Simulation summary

| crystal | symmetry | case | method | remark | ⁸⁹Y principal hyperfine coupling constant (smallest in magnitude) [MHz] | intermediate-magnitude principal value of the ⁸⁹Y hyperfine tensor [MHz] | ⁸⁹Y HFC principal value (largest in magnitude) [MHz] |
|---|---|---|---|---|---|---|---|
| cubic Y2O3 | Ia-3 | interstitial O next to interstitial O, charge -1, spin 1/2, about C1 symmetry, nucleus: Y with 7 O at 2.23 to 2.37 Å, 2.26 Å from the atom with the most spin | hybrid DFT (HSE06) | this charge is never the stable one; the isotropic part lacks core polarization | 7.76 | 8.93 | 9.49 |